Crystal	Space group	Functional	Result
LaP$_5$	P2$_1$/m	DFT (r2SCAN)	bulk elastic modulus 40 GPa
Cr2RhTe6	P-31m	r2SCAN+rVV10	Fermi-level DOS including spin-orbit effects 0.50 per eV per atom
HfTi2Ni2Pd2As4	Pm	DFT (r2SCAN)	plasma frequency 0.92 eV; RMS Fermi velocity 1.91 ×10⁵ m/s; ρ$_{0λ}$ product 116 ×10⁻¹⁶ Ω m²; minimum plasma energy ħω_p 0.69 eV; max. plasma freq. 1.11 eV; ρ × λ (best axis) 75.6 ×10⁻¹⁶ Ω m²
Ti3SnC2 MAX phase	P63/mmc	DFT (r2SCAN)	bulk elastic modulus 170 GPa
VMn$_2$Pd$_6$	Fmmm	DFT (r2SCAN)	largest sphere-integrated spin magnetic moment 3.99 Bohr magnetons
Cs3(O2)2	Fdd2	r2SCAN+rVV10	magnetization M 0.14 μB per atom
NbVNi	Imma	DFT (r2SCAN)	ε″ (interband, 0.5 eV) 107; ε″ (interband, 0.75 eV) 67; ε″ (interband, 1 eV) 53; ε″ (interband, 1.25 eV) 47; ε″ (interband, 1.5 eV) 38; ε″ (interband, 2 eV) 28
CsGdNb$_6$Cl$_{18}$	R3	r2SCAN+rVV10	Gd quadrupolar coupling constant C$_Q$ (absolute value) 57.2 MHz; highest NQR transition frequency for Gd 28.6 MHz
tetragonal YbC$_2$	-	DFT (r2SCAN)	plasma frequency 2.80 eV; RMS Fermi velocity 1.96 ×10⁵ m/s; ρ$_{0λ}$ product 21.8 ×10⁻¹⁶ Ω m²; minimum plasma energy ħω_p 2.57 eV; max. plasma freq. 3.22 eV; ρ × λ (best axis) 18.9 ×10⁻¹⁶ Ω m²
BaCa$_6$O(AsO$_4$)$_4$	R$\bar{3}$m	DFT (r2SCAN)	m$_e$* 0.50 m_0
Pd$_2$Bi$_3$	R$\bar{3}$c	r2SCAN+rVV10	L* value 87; CIE a* 0.00; b* (CIELAB color) 6; C*$_{ab}$ 6
Ti3C2	C2/m	DFT (r2SCAN)	calculated bandgap energy 0.00 eV
Pr$_2$Pd$_3$Ge$_5$	Ibam	DFT (r2SCAN)	reflectance at 450 nm 50 %; reflectance at 550 nm 52 %; reflectance at 633 nm 54 %; reflectance at 650 nm 55 %
Sr2Au2Sb	C2/m	r2SCAN+rVV10	average Sr Bader charge 1.42 e; average Au Bader charge -1.04 e; average Sb Bader charge -0.77 e
K$_2$TiHF$_7$	P2$_1$/m	r2SCAN + SOC	valence-band spin splitting Δ$_v$ 0.00 meV; coefficient α of the SOC-induced valence-band spin splitting 0.00 eV Å; SOC-induced conduction-band spin splitting 0.00 meV; k-linear conduction-band spin-splitting coefficient 0.00 eV Å
Mn2Ni3Pd3	Pmmm	DFT (r2SCAN)	elastic stiffness constant C$_{11}$ 227 GPa; elastic stiffness constant C$_{12}$ 133 GPa; elastic stiffness constant C$_{13}$ 142 GPa; elastic stiffness constant C$_{22}$ 238 GPa; elastic stiffness constant C$_{23}$ 145 GPa; elastic stiffness constant C$_{33}$ 232 GPa
Sr$_2$LaSi$_4$	Immm	DFT (r2SCAN)	elastic stiffness constant C$_{44}$ 41.7 GPa; elastic stiffness constant C$_{55}$ 35.2 GPa; elastic stiffness constant C$_{66}$ 59.8 GPa
SrPt$_2$Zn$_2$	I4/mmm	DFT (r2SCAN)	Zn quadrupolar coupling constant C$_Q$ (absolute value) 9.33 MHz; highest NQR transition frequency for Zn 2.80 MHz
PdCuZnAl	P4mm	DFT (r2SCAN)	aluminum electric field gradient (V$_{zz}$) -0.16 ×10²¹ V/m²; quadrupole asymmetry parameter for aluminum 0.00; Al quadrupolar coupling constant C$_Q$ (absolute value) 0.574 MHz; highest NQR transition frequency for Al 0.172 MHz
TlBiMgBr6	P-31c	r2SCAN shifted to the HSE06 gap + SOC	refractive index at 589 nm (E ⊥ c) 2.32; refractive index n in the crystallographic c direction at λ = 589 nm 2.28
Eu$_2$O$_2$(CN$_2$)	P$\bar{3}$m1	DFT (r2SCAN)	2p orbital population per O atom (occupied states) 4.8; occupied O 2p band center relative to the Fermi level -2.44 eV; 2p orbital population per N atom (occupied states) 3.9; occupied N 2p band center relative to the Fermi level -3.39 eV
Ti4AgIn3	I4/mmm	DFT (r2SCAN)	ρλ figure of merit along the worst transport axis 102 ×10⁻¹⁶ Ω m²
Ca2Pt4Si3Sb	P-4m2	DFT (r2SCAN)	mean Bader atomic volume of calcium 13.3 Å³; mean Bader atomic volume of platinum 25.0 Å³; mean Bader atomic volume of silicon 13.5 Å³; mean Bader atomic volume of antimony 20.2 Å³
Ba$_3$Mg$_3$In$_8$	Immm	DFT (r2SCAN)	orbital-resolved DOS at E$_F$ for Ba 5d (eV⁻¹ per Ba atom) 0.35; orbital-resolved DOS at E$_F$ for In 5s (eV⁻¹ per In atom) 0.048; orbital-resolved DOS at E$_F$ for In 5p (eV⁻¹ per In atom) 0.28